HfTaSe [P4/nmm], Nb substituting for Ta, 1 in 8 by r2SCAN+D3(BJ) => a 3.479 Å, c lattice constant 9.787 Å, average nearest-neighbor distance at the 14-coordinate dopant site 3.104 Å, ΔV/V (per-atom volumes) 0.112 %
rhombohedral Al4 Mn1 Ni2 [R-3m], point defect Zn_Ni, 1 of 8 replaced by PBEsol => substitutional energy 1.22 eV
monoclinic Ge1 La6 Te5(010) slab [C2/m], slab thickness = 6.7 Å by r2SCAN => average distance from each atom to its closest neighbor 3.095 Å, vertical distance between the film's topmost and bottommost nuclei 4.749 Å, minimum interatomic distance 2.943 Å
CoNiSi [Pnma], Mo substituting for Co, 12.5% Mo by r2SCAN => a 5.081 Å, unit-cell edge length b 3.669 Å, c lattice constant 6.976 Å, average nearest-neighbor distance at the 13-coordinate dopant site 2.599 Å, ΔV/V (per-atom volumes) 3.554 %